Li2CuP [P6_3/mmc, hexagonal] (geometry optimized at the r²SCAN level) was studied in PBEsol + Boltzmann transport with a constant mean free path (remark: the same calculation in r2SCAN missed its lab check; so anisotropic that a polycrystal's value can lie far from the mean), where its low-field ordinary Hall constant at 295 K for a field applied along the a direction (positive if hole-like) equals -17.6 ×10⁻¹⁰ m³/C, its weak-field ordinary Hall constant at 295 K for a c-axis field (positive if hole-like) equals 22.4 ×10⁻¹⁰ m³/C and its directionally averaged low-field Hall coefficient R_0 at T = 295 K equals -4.25 ×10⁻¹⁰ m³/C.
SrSn [Cmcm, orthorhombic] (r2SCAN cell and atomic positions, with b > a > c) was studied in LAK + Boltzmann transport with a constant relaxation time (remark: the same calculation in r2SCAN missed its lab check on Hall coefficients for a constant mean free path; the mean Hall coefficient's sign depends on the scattering that is assumed; so anisotropic that a polycrystal's value can lie far from the mean), where its low-field ordinary Hall constant at 295 K for a field applied along the a direction (positive if hole-like) equals -6.23 ×10⁻¹⁰ m³/C, its ordinary Hall coefficient for B ∥ b and ω_cτ ≪ 1 at 295 K (R_H < 0 for electrons) equals 23.3 ×10⁻¹⁰ m³/C, its weak-field ordinary Hall constant at 295 K for a c-axis field (positive if hole-like) equals 4.33 ×10⁻¹⁰ m³/C and its directionally averaged low-field Hall coefficient R_0 at T = 295 K equals 7.15 ×10⁻¹⁰ m³/C.
Within r2SCAN + Boltzmann transport with a constant relaxation time, Lu4NiGa12 [Im-3m, cubic] (geometry optimized at the r²SCAN level) (remark: this method missed its lab check on Hall coefficients for a constant mean free path; the mean Hall coefficient's sign depends on the scattering that is assumed) is found to have a 295 K ordinary Hall coeff. (low field, − for electrons, + for holes) of -2.70 ×10⁻¹⁰ m³/C.
delta-Ni2Al3 (geometry optimized at the r²SCAN level) was studied in r2SCAN + Boltzmann transport with a constant relaxation time (remark: this method missed its lab check on Hall coefficients for a constant mean free path), where its low-field ordinary Hall constant at 295 K for a field applied along the a direction (positive if hole-like) equals 2.98 ×10⁻¹⁰ m³/C, its weak-field ordinary Hall constant at 295 K for a c-axis field (positive if hole-like) equals 3.96 ×10⁻¹⁰ m³/C and its directionally averaged low-field Hall coefficient R_0 at T = 295 K equals 3.31 ×10⁻¹⁰ m³/C.